Within r2SCAN, Al₂PdMg (space group Fm3̄m) is found to have a ρ_calc of 4.91 g cm⁻³, a signed distance to the hull of all other phases (positive above) of 233 meV per atom, a cohesion energy of 3.56 eV atom⁻¹ and a density of states at the Fermi level of 0.43 per eV per atom.